According to r²SCAN, an O atom (neighbours Zn at 1.97 Å (which has 4 O), Zn at 2.02 Å (5 O), In at 2.13 Å (3 O), Ga at 2.13 Å (5 O); 3.03 Å from the defect) at an O vacancy (charge +1; the missing O was bonded to 1 In, 2 Ga and 1 Zn; nearest metals In at 1.8 Å, Ga at 2.1 Å, Zn at 2.1 Å, Ga at 2.2 Å and In at 3.8 Å) in amorphous InGaZnO_x (In/Ga/Zn molar ratio 3/1/2) (remark: not checked against measurements; a learned potential made the glass; it may ionize in a larger cell; this form is never the stable one in HSE06) has an isotropic ¹⁷O hyperfine coupling of -42.3 MHz, a principal ¹⁷O hyperfine value (smallest in size) of -32.5 MHz, a principal ¹⁷O hyperfine value (middle in size) of -32.9 MHz and a principal ¹⁷O hyperfine value (largest in size) of -61.5 MHz. At the r²SCAN level, an O atom (neighbours Ga at 1.93 Å (which has 4 O), Ga at 1.98 Å (5 O), In at 2.26 Å (5 O), In at 2.39 Å (4 O); 4.22 Å from the defect) at an O vacancy holding one H (charge 0; as H on metal; the missing O was bonded to 2 In and 1 Ga; nearest metals Ga at 1.8 Å, In at 2.3 Å, In at 2.6 Å, In at 3.7 Å and In at 3.7 Å) in amorphous In-Ga oxide (In:Ga = 1:1) (remark: not checked against measurements; a learned potential made the glass; it may ionize in a larger cell; this form is never the stable one in HSE06) shows an isotropic ¹⁷O hyperfine coupling of -103 MHz, a principal ¹⁷O hyperfine value (smallest in size) of -93.0 MHz, a principal ¹⁷O hyperfine value (middle in size) of -93.0 MHz and a principal ¹⁷O hyperfine value (largest in size) of -121 MHz. According to r²SCAN, an O atom (neighbours Ga at 1.81 Å (which has 4 O), In at 2.05 Å (6 O), In at 2.09 Å (3 O); 3.72 Å from the defect) at an O vacancy holding one H (charge 0; as H on metal; the missing O was bonded to 2 In and 1 Ga; nearest metals Ga at 1.8 Å, In at 2.2 Å, In at 2.3 Å, Ga at 3.0 Å and Ga at 3.4 Å) in amorphous In-Ga oxide (In:Ga = 1:2) (remark: not checked against measurements; a learned potential made the glass; this form is never the stable one in HSE06) has an isotropic ¹⁷O hyperfine coupling of -71.0 MHz, a principal ¹⁷O hyperfine value (smallest in size) of -57.0 MHz, a principal ¹⁷O hyperfine value (middle in size) of -57.0 MHz and a principal ¹⁷O hyperfine value (largest in size) of -98.0 MHz. According to r²SCAN, an O atom (neighbours Ga at 1.87 Å (which has 4 O), Ga at 1.98 Å (5 O), Ga at 2.10 Å (6 O); 3.21 Å from the defect) at an O vacancy (charge +1; the missing O was bonded to 3 Ga; nearest metals Ga at 1.9 Å, Ga at 2.4 Å, Ga at 3.0 Å, Ga at 3.2 Å and Ga at 3.7 Å) in amorphous Ga₂O₃ (a-Ga₂O₃) (remark: not checked against measurements; a learned potential made the glass; this form is never the stable one in HSE06) has an isotropic ¹⁷O hyperfine coupling of -55.4 MHz, a principal ¹⁷O hyperfine value (smallest in size) of -46.8 MHz, a principal ¹⁷O hyperfine value (middle in size) of -46.9 MHz and a principal ¹⁷O hyperfine value (largest in size) of -72.6 MHz. At the r²SCAN level, an O atom (neighbours Ga at 1.89 Å (which has 4 O), Zn at 1.99 Å (4 O), Zn at 2.12 Å (4 O), In at 2.25 Å (4 O); 5.79 Å from the defect) at an O vacancy holding one H (charge 0; as H on metal; the missing O was bonded to 2 In and 1 Ga; nearest metals Ga at 2.1 Å, Ga at 2.3 Å, In at 2.5 Å, In at 2.7 Å and In at 3.4 Å) in amorphous InGaZnO₄ (a-InGaZnO₄) (remark: not checked against measurements; a learned potential made the glass; it may ionize in a larger cell; this form is never the stable one in HSE06) shows an isotropic ¹⁷O hyperfine coupling of -147 MHz, a principal ¹⁷O hyperfine value (smallest in size) of -137 MHz, a principal ¹⁷O hyperfine value (middle in size) of -137 MHz and a principal ¹⁷O hyperfine value (largest in size) of -168 MHz. According to LAK on r2SCAN geometries, an O atom (neighbours Zn at 2.09 Å (which has 5 O), Zn at 2.14 Å (5 O), In at 2.22 Å (6 O), In at 2.25 Å (5 O); 2.76 Å from the defect) at an O vacancy holding one H (charge 0; as H on metal; the missing O was bonded to 3 In; nearest metals In at 2.0 Å, In at 2.0 Å, In at 2.7 Å, In at 3.4 Å and In at 3.5 Å) in non-crystalline In-Zn oxide of metal composition In:Zn = 2:1 (remark: not checked against measurements; a learned potential made the glass; it may ionize in a larger cell; this form is never the stable one in HSE06) has an isotropic ¹⁷O hyperfine coupling of -41.5 MHz, a principal ¹⁷O hyperfine value (smallest in size) of -31.9 MHz, a principal ¹⁷O hyperfine value (middle in size) of -32.2 MHz and a principal ¹⁷O hyperfine value (largest in size) of -60.4 MHz. According to r²SCAN, an O atom (neighbours Zn at 1.83 Å (which has 3 O), Zn at 1.93 Å (4 O), Zn at 1.94 Å (4 O); 3.13 Å from the defect) at an O vacancy (charge +1; the missing O was bonded to 1 Ga and 3 Zn; nearest metals Ga at 1.7 Å, Zn at 1.9 Å, Zn at 2.5 Å, Zn at 2.7 Å and Ga at 3.2 Å) in non-crystalline Ga-Zn oxide of metal composition Ga:Zn = 1:5 (remark: not checked against measurements; a learned potential made the glass; this form is never the stable one in HSE06) has an isotropic ¹⁷O hyperfine coupling of -46.4 MHz, a principal ¹⁷O hyperfine value (smallest in size) of -31.2 MHz, a principal ¹⁷O hyperfine value (middle in size) of -31.5 MHz and a principal ¹⁷O hyperfine value (largest in size) of -76.5 MHz. According to r²SCAN, an O atom (neighbours Ga at 1.82 Å (which has 4 O), Ga at 1.90 Å (3 O), Ga at 1.90 Å (4 O); 2.93 Å from the defect) at an O vacancy holding one H (charge 0; as H on metal; the missing O was bonded to 3 Ga; nearest metals Ga at 1.6 Å, Ga at 1.9 Å, Ga at 2.1 Å, Ga at 3.6 Å and Ga at 3.6 Å) in non-crystalline Ga-Zn oxide of metal composition Ga:Zn = 2:1 (remark: not checked against measurements; a learned potential made the glass; this form is never the stable one in HSE06) has an isotropic ¹⁷O hyperfine coupling of -91.0 MHz, a principal ¹⁷O hyperfine value (smallest in size) of -75.0 MHz, a principal ¹⁷O hyperfine value (middle in size) of -76.0 MHz and a principal ¹⁷O hyperfine value (largest in size) of -122 MHz. According to r²SCAN, an O atom (neighbours Ga at 1.86 Å (which has 5 O), Zn at 1.91 Å (4 O), Zn at 1.94 Å (4 O); 2.46 Å from the defect) at interstitial H (charge 0; as H on metal; nearest metals Zn at 1.8 Å, Zn at 1.8 Å, Zn at 2.0 Å, Zn at 2.6 Å and Ga at 2.8 Å) in amorphous Ga-Zn oxide (Ga:Zn = 1:2) (remark: a learned potential made the glass; the structure isn't a minimum in HSE06; this form is never the stable one in HSE06) has an isotropic ¹⁷O hyperfine coupling of -9.7 MHz, a principal ¹⁷O hyperfine value (smallest in size) of 3.5 MHz, a principal ¹⁷O hyperfine value (middle in size) of 3.6 MHz and a principal ¹⁷O hyperfine value (largest in size) of -36.3 MHz. According to HSE06 on r2SCAN geometries, an O atom (neighbours Ga at 1.94 Å (which has 4 O), Ga at 2.00 Å (4 O), Ga at 2.01 Å (4 O); 1.81 Å from the defect) at an O vacancy (charge +1; the missing O was bonded to 3 Ga; nearest metals Ga at 1.8 Å, Ga at 2.0 Å, Ga at 2.2 Å, Zn at 2.9 Å and Ga at 2.9 Å) in amorphous InGaZnO_x (In/Ga/Zn molar ratio 1/4/1) (remark: not checked against measurements; a learned potential made the glass; it may ionize in a larger cell; this form is never the stable one in HSE06) has an isotropic ¹⁷O hyperfine coupling of -125 MHz, a principal ¹⁷O hyperfine value (smallest in size) of -118 MHz, a principal ¹⁷O hyperfine value (middle in size) of -119 MHz and a principal ¹⁷O hyperfine value (largest in size) of -137 MHz. According to r²SCAN, an O atom (neighbours In at 2.09 Å (which has 5 O), In at 2.17 Å (6 O), In at 2.22 Å (5 O); 3.27 Å from the defect) at an O vacancy (charge +1; the missing O was bonded to 3 In; nearest metals In at 2.3 Å, In at 2.4 Å, In at 2.8 Å, In at 3.0 Å and In at 3.2 Å) in non-crystalline In-Zn oxide of metal composition In:Zn = 5:1 (remark: not checked against measurements; a learned potential made the glass; it may ionize in a larger cell; this form is never the stable one in HSE06) has an isotropic ¹⁷O hyperfine coupling of -50.2 MHz, a principal ¹⁷O hyperfine value (smallest in size) of -40.4 MHz, a principal ¹⁷O hyperfine value (middle in size) of -41.4 MHz and a principal ¹⁷O hyperfine value (largest in size) of -68.9 MHz. According to r²SCAN, an O atom (neighbours Ga at 1.85 Å (which has 3 O), In at 2.09 Å (4 O), In at 2.10 Å (6 O); 2.98 Å from the defect) at an O vacancy (charge +1; the missing O was bonded to 1 In, 1 Ga and 1 Zn; nearest metals Ga at 1.9 Å, Zn at 2.1 Å, Zn at 2.6 Å, In at 3.0 Å and Ga at 3.7 Å) in amorphous InGaZnO_x (In/Ga/Zn molar ratio 2/1/2) (remark: not checked against measurements; a learned potential made the glass; this form is never the stable one in HSE06) has an isotropic ¹⁷O hyperfine coupling of -61.1 MHz, a principal ¹⁷O hyperfine value (smallest in size) of -49.4 MHz, a principal ¹⁷O hyperfine value (middle in size) of -50.2 MHz and a principal ¹⁷O hyperfine value (largest in size) of -83.7 MHz.